Calculated properties

Task: estimate the transition-state theory on rev-vdW-DF2//r2SCAN+rVV10 result for the reaction O-[C5H13O2Si]* + HfCl4 → O-HfCl3* + [C5H13O2Si]Cl at a full inhibitor layer of trimethoxy(propyl)silane (bound by Si(nPr)(OMe)3 + H* → SiC5H13O2* + CH4O; 2.8 per nm²) on amorphous SiO2 with 4.1×10¹⁴ OH/cm² (cell footprint 1.45 nm², gas pressure set to 10 Pa) (remark: not checked against measurements; one patch of a glass that a learned potential made; the slab has a lower form; with estimated vibrations).
Answer: log10 of the site-normalised net rate (s⁻¹) at 150 °C, parallel reactions not considered -26.1, log10 of the site-normalised net rate (s⁻¹) at 250 °C, parallel reactions not considered -21.5 and log10 of the site-normalised net rate (s⁻¹) at 350 °C, parallel reactions not considered -18.4